crystal & system & functional & remark & result \\
\hline
(2×1)-reconstructed Si(100) surface with each dimer atom capped by a single H & etch step (*O)2(*SiH)SiF + HF(g) + H2O(g) → (*O)(*SiH)SiF2 + *OH + H2O(g) (HF breaking the Si-O back bond, with H2O as the proton's relay; O inserted in two of its back bonds), simulation box with 1.18 nm² in-plane area & transition-state theory on rev-vdW-DF2//r2SCAN+rVV10 & r2SCAN+rVV10 missed its lab check on barriers & log10 of the rate constant of crossing the barrier in s⁻¹ (from the adsorbed state, 25 °C) 0.5; log10 of the rate constant of crossing the barrier in s⁻¹ (from the adsorbed state, 250 °C) 5.2; log10 of the rate constant of crossing the barrier in s⁻¹ (from the adsorbed state, 600 °C) 7.6 \\
α-cristobalite SiO2(101) with 4.9 NH2/nm² & reaction N-H* + AlMe2(OiPr) → N-AlMe(OiPr)* + CH4 (first ligand exchange), slab model with a 1.63 nm² lateral cell & transition-state theory on RPBE//r2SCAN+rVV10 & r2SCAN+rVV10 missed its lab check on barriers; the surface is metastable, as it has a lower form & log10 of the rate constant of crossing the barrier in s⁻¹ (from the adsorbed state, 100 °C) -6.9; log10 of the rate constant of crossing the barrier in s⁻¹ (from the adsorbed state, 200 °C) -2.9; log10 of the rate constant of crossing the barrier in s⁻¹ (from the adsorbed state, 300 °C) -0.3; log10 of the rate constant of crossing the barrier in s⁻¹ (from the adsorbed state, 400 °C) 1.5 \\
Si0.5Ge0.5(100)-(2×1), with one H on each dimer atom & etch step (*GeH)(*Si)2SiF + HF(g) + H2O(g) → (*GeH)(*Si)SiF2 + *SiH + H2O(g) (HF breaking the Si-Si back bond, with H2O as the proton's relay), at the Si that starts bonded to F at 1.62, Si at 2.35, Si at 2.36 and Ge at 2.46 Å, whose 2.36 Å bond breaks, 1.22 nm² cell & transition-state theory on r2SCAN+rVV10 & this method missed its lab check on barriers; one random arrangement of the alloy & log10 of the rate constant of crossing the barrier in s⁻¹ (from the adsorbed state, 25 °C) -7.6; log10 of the rate constant of crossing the barrier in s⁻¹ (from the adsorbed state, 250 °C) 0.3; log10 of the rate constant of crossing the barrier in s⁻¹ (from the adsorbed state, 600 °C) 4.4 \\
otherwise clean Ge0.875Sn0.125(001)-2×1, strained to the lattice of Ge (−1.9%) & reaction H* + H* → H2(g) (recombinative desorption) at the two atoms of one dimer (Ge-H and Ge-H), 2.56 nm² cell & transition-state theory on r2SCAN+rVV10 & this method missed its lab check on barriers; a higher saddle may lie on the way; one random arrangement of the alloy; other bonds change too; the surface rearranged as it relaxed & log10 of the rate constant of crossing the barrier in s⁻¹ (300 °C) -2.8; log10 of the rate constant of crossing the barrier in s⁻¹ (400 °C) -0.3; log10 of the rate constant of crossing the barrier in s⁻¹ (500 °C) 1.5 \\
(0001)-oriented β-Si3N4 covered by OH and NH species at respective areal densities of 6.0 and 6.0 per nm² & etch step (*N)2(*NH)SiF + HF(g) + H2O(g) → (*N)2SiF2···*NH2 + H2O(g) (HF adding across the Si-N back bond (to *NH), with H2O as the proton's relay), simulation box with 1.50 nm² in-plane area & transition-state theory on HSE06-D3(BJ)//r2SCAN+rVV10 & r2SCAN+rVV10 missed its lab check on barriers; a higher saddle may lie on the way; a lower path may exist; the surface is metastable, as it has a lower form & log10 of the rate constant of crossing the barrier in s⁻¹ (from the adsorbed state, 25 °C) -19.0; log10 of the rate constant of crossing the barrier in s⁻¹ (from the adsorbed state, 250 °C) -6.3; log10 of the rate constant of crossing the barrier in s⁻¹ (from the adsorbed state, 600 °C) 0.4 \\